With r²SCAN, we obtain for LiWO₃ (R3c) a total magnetic moment per atom of 0.00 Bohr magnetons per atom. With r²SCAN, we obtain for RbNa2 (P63/mmc) a total magnetic moment per atom of 0.00 Bohr magnetons per atom.